Computed values

amorphous InGaZnO4 (cooled at 3 K/ps), O atom (neighbours Ga at 1.90 Å (which has 3 O), Zn at 1.95 Å (4 O), Zn at 2.02 Å (4 O), Zn at 2.04 Å (4 O); 2.84 Å from the defect) at an O vacancy (charge +1; the missing O was bonded to 1 Ga and 3 Zn; nearest metals Ga at 1.8 Å, Zn at 2.1 Å, Zn at 2.9 Å, Zn at 3.1 Å and Ga at 3.3 Å) / r2SCAN meta-GGA (remark: not checked against measurements; a learned potential made the glass; it may ionize in a larger cell; this form is never the stable one in HSE06) / ¹⁷O isotropic hfcc -66.2 MHz / ¹⁷O hyperfine tensor eigenvalue closest to zero -54.4 MHz / principal value of A(¹⁷O) with the second-largest magnitude -54.6 MHz / ¹⁷O hyperfine principal value (largest in magnitude) -89.7 MHz